Computed values

sX-LDA gives Sr2NbN3(001) (C2/c, #15) (12.5 Å thin film) a theoretical energy gap of 2.40 eV.
DFT (LDA) predicts that BiGaSnTe (R3m, #160) has a lowest zone-center optical phonon frequency (negative if imaginary) of 34.80 cm-1.
vdW-DF3-opt2 predicts that substitutional cadmium on the gallium site in Au9Ga2Bi (P6/mmm, #191) (substitution level 1/6) (remark: doubtful: it includes the strain energy of another functional's geometry) has a substitutional energy of 0.48 eV.
SG4 gives ScTaCo2Bi2 (Pmn21) (remark: doubtful) a conduction-band effective mass of 1.40 m₀.
HSE12s gives a neutral titanium antisite on the strontium site (site 2 of 2) in Sr3NbTi2O9 (P-3m1, #164) (supercell of 30 atoms) an electronic DOS in a window of about ±0.4 eV centered on the Fermi energy of 0.188 states/eV per atom.
mBEEF predicts that a neutral titanium-site vacancy (6-fold site) in Ti3Nb3Si4 (Amm2, #38) (relative to the pure elements, supercell of 30 atoms) (remark: doubtful: it includes the strain energy of another functional's geometry) has an E_form of 3.80 eV.
DFT (PBEsol) gives Ti2PdSi2 (P4/mbm, #127) an electronic DOS in a window of about ±0.4 eV centered on the Fermi energy of 0.579 states/eV per atom.
hybrid DFT (HSE06) gives CdZn3Se2Te2(11-20) (R3m, #160) (4.2 Å thin film) a theoretical smallest direct gap of 3.099 eV.
DFT (r2SCAN) gives substitutional silver on the copper site in LaNi4Cu (F-43m, #216) (substitution level 1/4) an electronic DOS in a window of about ±0.4 eV centered on the Fermi energy of 0.967 states/eV per atom.
DFT (r2SCAN) gives substitutional aluminum on the tin site (site 1 of 4) in Sn4GeSi3 (R3m, #160) (substitution level 1/16) an electronic DOS in a window of about ±0.4 eV centered on the Fermi energy of 0.145 states/eV per atom.
PBEsol+SOC gives a neutral rhodium-site vacancy in Rb2LiRhH6 (P-3m1, #164) (supercell of 60 atoms) a total spin moment ms of the cell of 2.997 Bohr magnetons, a largest on-site spin moment of 0.169 Bohr magnetons and a largest orbital moment magnitude on any atom of 0.005 Bohr magnetons.
DFT (r2SCAN) predicts that the (001) surface of V4W5 (C2/m) (19.5 Å film) has a work function of 3.53 eV.
MACE-MPA-0 (machine-learned potential) predicts that substitutional mercury on the aluminum site in Ta2AuAl (P4/mmm, #123) (substitution level 1/8) has a substitutional energy of 1.43 eV.
hybrid DFT (HSE06) gives a neutral Te-on-Ag antisite (site 2 of 2) in Rb2Ag2ZrSe2Te2 (C2) (36-atom cell) an average displacement of first-nearest-neighbor atoms away from the defect site of 0.382 Å and a greatest distance moved by any host atom of 0.511 Å.
r2SCAN+rVV10 gives CoAg2Al2(11-20) (R3m, #160) (8.4 Å thin film) (remark: doubtful: it includes the strain energy of another functional's geometry) a specific surface energy of 1.32 J/m².
hybrid DFT (HSE06) predicts that a neutral manganese-site vacancy in YMnSi (Pnma, #62) (supercell of 24 atoms) has an electronic DOS in a window of about ±0.4 eV centered on the Fermi energy of 0.431 states/eV per atom, a DOS spin polarization near EF of -10.80 %, a total spin moment ms of the cell of 3.817 Bohr magnetons and a largest on-site spin moment of 4.152 Bohr magnetons.